Calculated properties

compound	symmetry	case	theory	remark	shortest Si–Si bond length at peak stress among bonds present in the unstrained crystal [Å]	longest Si–Si bond length at peak stress (bonds as defined in the unstrained crystal) [Å]	shortest Si–Se bond length at peak stress among bonds present in the unstrained crystal [Å]	largest separation of initially neighbouring silicon and selenium atoms at the highest stress reached [Å]
silicon	No. 227	ordered alloy formed by replacing 1 out of every 16 Si atoms with Se, neutral Si15Se supercell, space group R3m, uniaxial tension along [111], all other stress components relaxed	r2SCAN	the cell distorts with no load, and only one orientation of that was followed; a metastable form, as the cell has a lower one with no load	2.31	2.79	2.47	2.47